## adsorbate-free Ru (0001) facet, surface Ru atom (bonded to 9 Ru, and to O of the adsorbate; 0.1 Å above the adsorbate-free surface's top heavy atom; one of 3 alike) beside intact adsorbed Ti(OiPr)4, adsorbed at a surface density of 0.63 × 10¹⁴ per cm²
r2SCAN+rVV10 results
shortest Ru–Ru bond length: 2.61 Å
longest Ru-Ru bond distance: 2.82 Å
surface–adsorbate Ru–O bond length: 2.14 Å

## bare GaAs(110), reaction As4(g) → As4* (adsorption of a growth species), surface supercell of 1.35 nm²
r2SCAN+rVV10 results
remark: not checked against measurements
reaction energy for adsorption (negative if exothermic): -0.72 eV

## gaseous NbCl4(OSiMe3), name: tetrachloro(trimethylsiloxo)niobium
G0W0@ωB97X-D3(BJ)//ωB97X-D3(BJ) results
remark: not checked against measurements
binding energy of occupied level 7 counted down from the HOMO, degenerate levels counted once: 12.7 eV
binding energy of occupied level 8 counted down from the HOMO, degenerate levels counted once: 12.9 eV
binding energy of occupied level 9 counted down from the HOMO, degenerate levels counted once: 13.5 eV
binding energy of occupied level 10 counted down from the HOMO, degenerate levels counted once: 14.0 eV
binding energy of occupied level 11 counted down from the HOMO, degenerate levels counted once: 14.1 eV
binding energy of occupied level 12 counted down from the HOMO, degenerate levels counted once: 14.1 eV

## Sb-doped anatase TiO2 (I41/amd) with 3.12% of the Ti sites substituted (9.1×10²⁰ cm⁻³), neutral dopants arranged periodically, fixed undoped r2SCAN cell, without spin-orbit interaction
LAK on r2SCAN geometries results
remark: the same calculation in HSE06 missed its lab check
calculated ΔEg on doping (host-like band edges): 0.108 eV

## amorphous ternary oxide containing gallium and zinc in a mole ratio of 2 to 1, Ga atom (bonded to 5 O; 3.51 Å from the defect) at an O vacancy holding two H (charge +2; as one H on metal and a hydroxyl; the missing O was bonded to 2 Ga and 1 Zn; nearest metals Ga at 1.7 Å, Zn at 2.0 Å, Ga at 2.5 Å, Zn at 2.9 Å and Ga at 3.1 Å)
DFT (r2SCAN) results
remark: such values missed their lab check; a learned potential made the glass; includes a lasting rearrangement of the glass
⁷¹Ga quadrupolar coupling constant C_Q: -13.5 MHz
electric field gradient asymmetry parameter: 0.70

## Ti2N (space group P42/mnm), dissolved Re, rich limits set by the pure elements or spontaneous vacancies, ignoring other compounds
PBEsol on r2SCAN geometries results
remark: the same calculation in r2SCAN missed its lab check
activation energy for Ti-vacancy-mediated diffusion at equilibrium under Ti-rich conditions, referenced to the most stable site: 7.41 eV
N-rich equilibrium activation enthalpy of diffusion via V_Ti, with its most stable site as the zero of energy: 5.20 eV

## amorphous SiO2 on amorphous InGaZnO4 (model 2), Si atom (bonded to 4 O at 1.58 to 1.78 Å; 2.8 Å from the defect's centre; 5.4 Å into the amorphous SiO2 from the interface) at an O vacancy (charge +2; 5.7 Å into the amorphous SiO2 from the interface) in a stack
HSE06 ΔSCF results
remark: atoms' shifts narrowly missed their lab check; one small model of the interface; atoms move off their sites; the frozen core made Si's shifts 12% too large in test molecules
ΔBE(Si 2p) vs. the interior mean of defect-free amorphous SiO2: 2.51 eV

## monoclinic zirconia (space group P21/c), Ir(Zr) center, spin magnetic moments of 1 and 0 μB in charge states 0 and -1, respectively
HISS results
ΔQ (0/-1): 1.42 amu^½ Å
maximum ionic displacement between the 0 and -1 charge states: 0.10 Å